Crystal  Symmetry  Method  Result
tetragonal InLa₅Ni₂  I4/mcm  r2SCAN  number of electrons in occupied 5s states per In atom 1.2; occupied In 5s band centre relative to E_F -5.40 eV; number of electrons in occupied 5p states per In atom 2.2; occupied In 5p band centre relative to E_F -1.21 eV
Zn2WMoO6  P21/c  r2SCAN+U  pressure derivative of the band gap -2.8 meV/GPa; theoretical band-gap deformation potential dE_g/d ln V 0.59 eV; theoretical volume deformation potential of the minimum direct band gap 0.53 eV; log-log slope of magnetic moment versus volume 0.11; K 210 GPa
TaMo10  C2/m  r2SCAN  tantalum 5d density of states at the Fermi energy per eV per tantalum atom 0.33; molybdenum 4d density of states at the Fermi energy per eV per molybdenum atom 0.41
orthorhombic Rh₃Zn₅  Cmmm  r2SCAN  colour parameter L* 80; colour parameter a* -2; CIELAB b* 6; chroma C* 6